[MACE-MPA-0 (machine-learned potential)] cubic Ga1 S4 V2 in Fd-3m (remark: not the ground state): formation energy from the elements = -0.82 eV atom⁻¹
[HSE06] orthorhombic Ga2 Pd5 Sr1 in Immm, biaxially strained by +2.4% in the (100) plane, cell otherwise fixed: calculated energy gap = 0.00 eV